First-principles data

At the DFT-r2SCAN level, tetragonal Ga$_{3}$Nb (space group I4/mmm) (-0.8% [001] uniaxial strain) (remark: doubtful) shows a Drude plasma energy (mean over directions) of 2.138 eV and a Drude plasma energy (along c) of 2.215 eV. According to DFT-r2SCAN, tetragonal IrRuSc$_{2}$ (space group P4/mmm) has a Drude plasma energy (mean over directions) of 6.274 eV, a Drude plasma energy (in the basal plane) of 6.192 eV, a Drude plasma energy (along c) of 6.433 eV, a resistivity times mean free path, ρλ (mean over directions) of 9.892 10⁻¹⁶ Ω m², a resistivity times mean free path, ρλ (in the basal plane) of 9.856 10⁻¹⁶ Ω m² and a resistivity times mean free path, ρλ (along c) of 9.964 10⁻¹⁶ Ω m². According to DFT-r2SCAN, AuIn2Sn2Sb (space group R-3m) has a Drude plasma energy (mean over directions) of 7.393 eV, a Drude plasma energy (in the basal plane) of 7.862 eV, a Drude plasma energy (along c) of 6.353 eV, a resistivity times mean free path, ρλ (mean over directions) of 10.42 10⁻¹⁶ Ω m², a resistivity times mean free path, ρλ (in the basal plane) of 9.642 10⁻¹⁶ Ω m² and a resistivity times mean free path, ρλ (along c) of 12.43 10⁻¹⁶ Ω m². According to DFT-PBEsol, cubic Cu$_{4}$RuNb (space group F$\bar{4}$3m) has a Drude plasma energy (mean over directions) of 3.206 eV, a resistivity times mean free path, ρλ (mean over directions) of 14.52 10⁻¹⁶ Ω m², a Poisson's ratio (Hill average) of 0.326, a longitudinal speed of sound in a polycrystal of 5.769 km/s, a transverse speed of sound in a polycrystal of 2.933 km/s and an elastic Debye temperature of 422.4 K. At the DFT-PBEsol level, cubic Ir$_{4}$YSr (space group F$\bar{4}$3m) shows a Drude plasma energy (mean over directions) of 3.333 eV, a resistivity times mean free path, ρλ (mean over directions) of 12.98 10⁻¹⁶ Ω m², a Poisson's ratio (Hill average) of 0.338, a longitudinal speed of sound in a polycrystal of 4.434 km/s, a transverse speed of sound in a polycrystal of 2.195 km/s and an elastic Debye temperature of 279.8 K. At the DFT-r2SCAN level, tetragonal CuTiHf (space group P4/mmm) shows a Drude plasma energy (mean over directions) of 3.069 eV, a Drude plasma energy (in the basal plane) of 3.352 eV, a Drude plasma energy (along c) of 2.404 eV, a resistivity times mean free path, ρλ (mean over directions) of 19.05 10⁻¹⁶ Ω m², a resistivity times mean free path, ρλ (in the basal plane) of 15.67 10⁻¹⁶ Ω m² and a resistivity times mean free path, ρλ (along c) of 33.53 10⁻¹⁶ Ω m². At the DFT-PBEsol level, orthorhombic ZrHfC (space group Pmn2$_{1}$) (lattice fixed to that of HfTiC) (remark: doubtful: two programs disagree under PBEsol) shows a Drude plasma energy (mean over directions) of 4.580 eV. At the DFT-r2SCAN level, NiRh2Zn3 (space group P4/mmm) (on the lattice of NiAu2Zn3) (remark: doubtful) shows a Drude plasma energy (mean over directions) of 4.989 eV and a Drude plasma energy (in the basal plane) of 5.277 eV. According to DFT-r2SCAN, tetragonal CuSr$_{2}$ (space group I4/mmm) (lattice fixed to that of Sr$_{2}$Au) has a Drude plasma energy (mean over directions) of 4.113 eV, a Drude plasma energy (in the basal plane) of 4.035 eV, a Drude plasma energy (along c) of 4.265 eV, a resistivity times mean free path, ρλ (mean over directions) of 16.14 10⁻¹⁶ Ω m², a resistivity times mean free path, ρλ (in the basal plane) of 15.68 10⁻¹⁶ Ω m² and a resistivity times mean free path, ρλ (along c) of 17.17 10⁻¹⁶ Ω m². At the DFT-r2SCAN level, CuSbSn (space group P4/nmm) shows a Drude plasma energy (mean over directions) of 6.048 eV, a Drude plasma energy (in the basal plane) of 6.360 eV, a Drude plasma energy (along c) of 5.369 eV, a resistivity times mean free path, ρλ (mean over directions) of 13.88 10⁻¹⁶ Ω m², a resistivity times mean free path, ρλ (in the basal plane) of 12.85 10⁻¹⁶ Ω m² and a resistivity times mean free path, ρλ (along c) of 16.56 10⁻¹⁶ Ω m². At the DFT-PBEsol level, tetragonal AuIrSr$_{4}$ (space group P4/mmm) (remark: doubtful) shows a Drude plasma energy (mean over directions) of 1.624 eV, a Drude plasma energy (in the basal plane) of 1.660 eV, a Drude plasma energy (along c) of 1.548 eV, a resistivity times mean free path, ρλ (mean over directions) of 84.06 10⁻¹⁶ Ω m², a resistivity times mean free path, ρλ (in the basal plane) of 82.74 10⁻¹⁶ Ω m² and a resistivity times mean free path, ρλ (along c) of 86.82 10⁻¹⁶ Ω m². According to DFT-PBEsol, trigonal BaSrZn$_{2}$SiGa (space group P3m1) (remark: doubtful) has a Drude plasma energy (mean over directions) of 3.513 eV, a Drude plasma energy (in the basal plane) of 4.229 eV, a Drude plasma energy (along c) of 1.122 eV and a resistivity times mean free path, ρλ (along c) of 68.96 10⁻¹⁶ Ω m². At the DFT-PBEsol level, tetragonal Pt$_{2}$IrW$_{3}$ (space group P4/mmm) (lattice fixed to that of Nb$_{3}$IrPt$_{2}$) shows a Drude plasma energy (mean over directions) of 4.886 eV, a Drude plasma energy (in the basal plane) of 5.433 eV, a Drude plasma energy (along c) of 3.548 eV, a resistivity times mean free path, ρλ (mean over directions) of 12.00 10⁻¹⁶ Ω m², a resistivity times mean free path, ρλ (in the basal plane) of 10.16 10⁻¹⁶ Ω m² and a resistivity times mean free path, ρλ (along c) of 18.83 10⁻¹⁶ Ω m². At the DFT-r2SCAN level, YZr3 (space group Pmm2) shows a Drude plasma energy (mean over directions) of 2.917 eV and a resistivity times mean free path, ρλ (mean over directions) of 22.73 10⁻¹⁶ Ω m². At the DFT-PBEsol level, orthorhombic Ru$_{2}$Ti (space group Cmcm) (remark: doubtful) shows a Drude plasma energy (mean over directions) of 4.225 eV. At the DFT-PBEsol level, cubic Ru$_{3}$TiB (space group Pm$\bar{3}$m) shows a Drude plasma energy (mean over directions) of 4.312 eV, a resistivity times mean free path, ρλ (mean over directions) of 12.83 10⁻¹⁶ Ω m², a Poisson's ratio (Hill average) of 0.248, a longitudinal speed of sound in a polycrystal of 7.157 km/s, a transverse speed of sound in a polycrystal of 4.143 km/s and an elastic Debye temperature of 583.6 K.